Calculated properties

[transition-state theory on r2SCAN+rVV10] amorphous SiO2 surface with an OH density of 4.1 nm⁻², reaction O-H* + Hf(NMe2)4 → O-Hf(NMe2)3* + HNMe2 (Hf(NMe2)4 = tetrakis(dimethylamido)hafnium) at a full inhibitor layer of butyltrihydroxysilane (bound by Si(nBu)(OH)3 + H* → SiC4H11O2* + H2O; 2.8 per nm²), less one molecule per cell,, supercell area 1.45 nm², p_gas = 10 Pa (remark: not checked against measurements; one patch of a glass that a learned potential made; the slab has a lower form; with estimated vibrations): Ea,des of the gaseous product at 250 °C (Arrhenius) = 0.67 eV, log10 of the pre-exponential of the product desorption step in s⁻¹ at 250 °C = 16.8, lg(k_des/s⁻¹) for gaseous product desorption, T = 250 °C = 10.4
[HSE06] Nb on Mo's site beside O on S's site in free-standing monolayer 2H-MoS2 (remark: not checked against measurements): formation energy when neutral (from bcc Nb, O2 gas, bcc Mo and α-S) = -1.69 eV
[rev-vdW-DF2] outward hopping of N at the Si termination of TaSi2(10-12), 1.0 N nm⁻², initial state: lowest-energy site 2.15–4.3 Å deep, final state: lowest-energy site ≤ 2.15 Å deep (remark: not checked against measurements; rough, as the saddle is mainly a motion of other atoms; the saddle leads to a state with a displaced host atom): ZPE correction to Ea = -0.03 eV, preexponential factor A at 300 °C = 7.8e+12 s⁻¹
[r2SCAN] hexagonal WC (No. 187), ruthenium diffusing by the vacancy mechanism, substitutional on the W site, paired with a W vacancy, chemical potentials limited by the elemental phases or spontaneous vacancy formation, competing compounds neglected (remark: this method missed its lab check; diffusion in real samples may be far faster): W-rich activation energy for diffusion via equilibrium vacancies = 10.36 eV, C-rich activation energy for diffusion via equilibrium vacancies = 9.90 eV
[rev-vdW-DF2] adsorbed copper cluster of 4 atoms on single-layer WSe2, without surface reaction (remark: the same calculation in r2SCAN+rVV10 missed its lab check): energy of the heaped or upright form less the flat-lying form = -0.04 eV
[PBEsol] S replacing Al at the coincidence interface between Al3Sc(111) and Ru(0001), one impurity atom per 0.87 nm², near-coincidence match of 3:13 surface cells, in-plane rotation 16.1°, misfit accommodated by straining the ruthenium 2.7% and 2.7% (remark: the same calculation in r2SCAN missed its lab check; an idealized interface, with no sites tried inside the Ru; the two sides sheared, so it depends on the coverage; the conductor would break within itself first): solute-induced change in the work of separation per solute atom in the Rice-Wang model, solute on the Ru side after fracture (negative = embrittling) = -1.18 eV
[binary-encounter-Bethe (BEB) theory on Hartree-Fock orbitals with an ωB97M-V threshold] gaseous SiHI, name: iodosilylene (remark: not checked against measurements): electron-impact total ionization cross section (TICS) at 10 eV = 0.267 Å², electron-impact total ionization cross section (TICS) at 12 eV = 1.29 Å², electron-impact total ionization cross section (TICS) at 15 eV = 3.24 Å², electron-impact total ionization cross section (TICS) at 20 eV = 5.70 Å², electron-impact total ionization cross section (TICS) at 30 eV = 8.37 Å², electron-impact total ionization cross section (TICS) at 50 eV = 9.64 Å²
[r2SCAN-D4//ωB97X-D3(BJ)] product complex of the gas-phase ligand exchange Cu(iPr-amd) + AlCl3 → CuCl + Al(iPr-amd)Cl2, singlet; iPr-amd: N,N'-diisopropylacetamidinate (remark: not checked against measurements): ΔH_298 with respect to the isolated reactants = -310.8 kJ/mol
[ωB97M-V without VV10//ωB97X-D3(BJ)] gaseous Ge(O)H, name: hydridooxogermanium (remark: not checked against measurements): isotropic static electronic polarizability = 5.62 Å3
[DD-RSH-CAM] GaSb, substitutional chromium impurity at the gallium site (CrGa) (remark: an unsure finite-size correction; spin-orbit coupling matters here, and is left out; may be too deep; less sure for a partly filled d or f shell; a charge may not be stable; this method missed its lab check): (-/2-) CTL above the VBM = 0.95 eV, (-/2-) CTL below the CBM = 0.07 eV
[r2SCAN on PBEsol geometries] cubic HfN (No. 225), Hf lattice sites left vacant at random, concentration 24% on the hafnium sublattice, 12.0 per 100 sites overall: approximate Hf share of the projected DOS at the Fermi level = 77 %, approximate N share of the projected DOS at the Fermi level = 23 %
[harmonic transition-state theory on r2SCAN+rVV10//rev-vdW-DF2] Ru–F bond scission in RuF* to give Ru* and F* on B-modified Ru(0001) (23.6 B adatoms per nm²), surface cell area 1.02 nm² (remark: the same calculation in rev-vdW-DF2 missed its lab check on clean surfaces' barriers; the layer has a lower arrangement that the search missed; the search may have missed a lower arrangement of the layer; only an estimate, as no saddle converged): log10(kf/s⁻¹) at 200 °C = 12.2, log10(kf/s⁻¹) at 300 °C = 12.3, log10(kf/s⁻¹) at 400 °C = 12.3
[r2SCAN+rVV10] wurtzite-phase Al0.67Sc0.33N(0001) layer between two aluminum (111) contacts held at the same potential, 8 cation planes thick, ordered alloy with zigzag chains of the rarer cation, fcc Al strained to fit the film, abrupt single-domain model, with 1/3 N removed and 1/3 O added for each outermost cation at its top interface, polarized toward the top interface, planes counted from the interface that the polarization points away from (remark: not checked against measurements; an electrode reconstructed): DOS at the Fermi level in cation layer 7 = 0.0080 per eV per cation, DOS at the Fermi level in cation layer 8 = 0.11 per eV per cation
[PBEsol] hexagonal wurtzite AlN with a cation-site Hf fraction of 2.08% and an anion-site C fraction of 2.08%, cell and ions relaxed to zero stress, single Al47HfCN47 SQS cell (remark: the same calculation in r2SCAN+rVV10 missed its lab check): in-plane optical dielectric constant (perpendicular to c) = 4.67, ε∞,∥ = 4.95
[HSE06 on r2SCAN geometries] amorphous In-Ga-Zn-O (In:Ga:Zn = 4:2:3), O atom (bonded to 2 In and 1 Ga; to 3 In and 1 Ga without the defect; 3.41 Å from the defect) at interstitial H (charge -1; as a hydroxyl; nearest metals Zn at 2.4 Å, In at 2.6 Å, In at 2.6 Å, In at 3.0 Å and In at 3.0 Å) (remark: such values missed their lab check; a learned potential made the glass; it may ionize in a larger cell; metals trap two of the electrons, and in HSE06 such forms are almost never as stable as charge +1; includes a lasting rearrangement of the glass): ¹⁷O quadrupolar coupling constant C_Q = 2.77 MHz
[r2SCAN+rVV10] substrate-free film comprising 4 (111) cation planes of the cubic HfO2 crystal (P-43m), clean surface, symmetry-constrained (remark: not checked against measurements; keeps its phase only while its symmetry is held): surface excess stress parallel to the cell edge of length 7.16 Å (positive values indicate tension) = 5.95 N/m, surface stress perpendicular to the 7.16 Å cell edge (tensile positive) = 5.94 N/m, magnitude of the surface shear stress along the 7.16 Å cell edge = 0.01 N/m
[rev-vdW-DF2] MoO3/Mo(111) (remark: this method missed its lab check): adsorbate binding energy (negative = attractive) = -7.74 eV, formation energy relative to Mo(s), H2O(g) and H2(g) = -4.69 eV
[HSE06] HfZrO4 (Pc), vacancy of O next to a vacancy of Zr, an ordered alloy, in its lowest form at each charge (remark: not checked against measurements): hydrostatic strain-induced shift in formation energy for charge state q = -4 at ΔV/V = -1.5%, with EF at the valence band maximum = 167 meV, hydrostatic strain-induced shift in formation energy for charge state q = -4 at ΔV/V = +1.5%, with EF at the valence band maximum = -180 meV, change in defect formation energy at -2% biaxial strain in the (001) plane for charge state -4, with the Fermi level at the VBM = 46 meV, change in defect formation energy at +2% biaxial strain in the (001) plane for charge state -4, with the Fermi level at the VBM = -276 meV, strain-induced shift in formation energy for charge state q = -4 with EF at the valence band maximum, uniaxial stress along [100], ε = -1% = -64 meV, strain-induced shift in formation energy for charge state q = -4 with EF at the valence band maximum, uniaxial stress along [100], ε = +1% = 44 meV
[ωB97X-D3(BJ)] gaseous YCl3(OH2)⁺, doublet, cation of: aquatrichloroyttrium: minimum center–ligand bond length r(Y–Cl) = 2.379 Å, maximum Y–Cl distance (central atom to ligand) = 2.532 Å, Y-O internuclear distance = 2.319 Å, smallest Cl–Y–Cl bond angle = 63 deg, largest angle subtended at Y by two Cl atoms = 126 deg, min ∠Cl-Y-O = 103 deg
[B2GP-PLYP-D3(BJ)//ωB97X-D3(BJ)] gaseous ScOBr, name: bromooxoscandium (remark: not checked against measurements; an electronic state is unsure): vertical IP = 10.42 eV
[HSE06 on r2SCAN geometries] amorphous In-Ga-Zn-O (In:Ga:Zn = 3:1:2), O atom (bonded to 1 In and 3 Zn; 2.90 Å from the defect) at interstitial H (charge -1; as H on metal; nearest metals In at 1.8 Å, Ga at 2.2 Å, Zn at 2.3 Å, In at 3.1 Å and In at 3.3 Å) (remark: such values missed their lab check; a learned potential made the glass; usually not the lowest form at this charge): ¹⁷O quadrupolar coupling constant C_Q = -2.80 MHz
[LAK on r2SCAN geometries] amorphous In-Ga-Zn-O (In:Ga:Zn = 1:3:6), O vacancy (charge +1; the missing O was bonded to 1 In, 2 Ga and 1 Zn; nearest metals Ga at 1.7 Å, Zn at 1.9 Å, In at 2.5 Å, Ga at 2.7 Å and Ga at 3.0 Å) (remark: not checked against measurements; a learned potential made the glass; it may ionize in a larger cell; this form is never the stable one in HSE06): standard deviation σ of the entire In, Ga and H hyperfine pattern in ESR = 43.2 mT, rms EPR linewidth ΔB_rms (whole pattern, In, Ga and H hyperfine structure, top-contributing nucleus left out) = 21.5 mT, fractional spin participation ratio in a supercell of approximately 150 atoms = 0.120
[LAK on r2SCAN geometries] amorphous Ga-Zn oxide (Ga:Zn = 1:1), Zn atom (neighbours O at 2.02, 2.02, 2.08, 2.10 and 2.12 Å; nearest metal Ga at 2.90 Å; 4.94 Å from the defect) at an O vacancy (charge +1; the missing O was bonded to 2 Ga and 1 Zn; nearest metals Ga at 1.6 Å, Ga at 1.8 Å, Zn at 2.5 Å, Ga at 3.0 Å and Zn at 3.3 Å) (remark: not checked against measurements; a learned potential made the glass; the isotropic part lacks core polarization; this form is never the stable one in HSE06): isotropic value of the ⁶⁷Zn hyperfine A tensor = 9.0 MHz, ⁶⁷Zn hyperfine coupling Axx (smallest-magnitude principal value) = 7.9 MHz, intermediate-magnitude principal value of the ⁶⁷Zn hyperfine tensor = 8.6 MHz, ⁶⁷Zn hyperfine tensor eigenvalue of greatest magnitude = 10.5 MHz
[B2GP-PLYP-D3(BJ)//ωB97X-D3(BJ)] gas-phase ion-pair formation e⁻ + AlMe2(NiPr2) → AlMe(NiPr2)⁺ + CH3⁻ + e⁻ (remark: not checked against measurements): thermodynamic energy threshold E_thr at 0 K = 9.02 eV
[r2SCAN+rVV10 with HSE06 band edges] tellurobismuthite (Bi2Te3), substitutional boron impurity at the bismuth site (BBi), μi = μi(pure element) for every species (remark: not checked against measurements): defect formation energy at mid-gap = 2.34 eV, thermodynamically stable charge state at EF = E_VBM + Eg/2 = 0.00 e
[optB88-vdW//rev-vdW-DF2] HCO adsorbed on Cu(111) (remark: the same calculation in rev-vdW-DF2 missed its lab check): formation energy E_f with respect to gaseous CH4, H2O and H2 = 2.42 eV
[PBEsol] La_ad on Si-terminated LaSi2(101) (ThSi2 prototype), ideal bulk-truncated surface (remark: not checked against measurements; its lowest form is Si vacancy plus Si adatom plus La adatom; a lower form of the defect may exist; another, rearranged cut of this plane is lower; this ideal face wouldn't be stable in equilibrium): effective formation energy at 300 °C relative to the stoichiometric bulk crystal = 0.20 eV
[LAK on r2SCAN geometries] amorphous In-Ga-Zn-O (In:Ga:Zn = 2:3:1), O atom (bonded to 1 In and 2 Ga at 1.81 to 2.19 Å), quenched, defect-free, sample ID 1 (remark: such values missed their lab check; a learned potential made the glass): ¹⁷O quadrupolar coupling constant C_Q = 5.25 MHz
[optB88-vdW//rev-vdW-DF2] reaction TiCl4* + Si* → TiCl3* + SiCl* on Si/Ti-terminated C54-TiSi2(131) (axes a < b < c) (remark: the same calculation in rev-vdW-DF2 missed its lab check; the barrier may be too low, as DFT didn't follow the whole path): reaction barrier referenced to the separately adsorbed reactants = 0.89 eV
[B2GP-PLYP-D3(BJ)//ωB97X-D3(BJ)] the gas-phase dissociative electron attachment e⁻ + B(SiH3) → B⁻ + SiH3 (remark: not checked against measurements; a structure keeps a stray imaginary mode): thermodynamic energy threshold E_thr at 0 K = 2.19 eV
[RPBE] silicon dangling bond with three oxygen back bonds near the interface between SiO2 and Si(001) (model 2), 2.6 Å into the amorphous SiO2 from interface 1, total charge 0, reaction: Si• + H2 → Si-H + H (remark: one path at one site in one model; the products have a lower arrangement; the same calculation in HSE06 missed its lab check): final-state energy relative to the isolated neutral dangling bond and gas-phase H2 = 0.90 eV
[r2SCAN + T-matrix and Boltzmann transport] 4H-SiC, copper interstitial (Cu_i), 4H polytype, +1 charge state, defect concentration 1×10²⁰ cm⁻³, free-carrier scattering neglected, directionally averaged (remark: this method missed its lab check on dopants that give free carriers; the defect's scattering is probably a little low): lattice thermal conductivity κL at room temperature with the defect modeled as a massless force-constant perturbation = 291 W/(m K)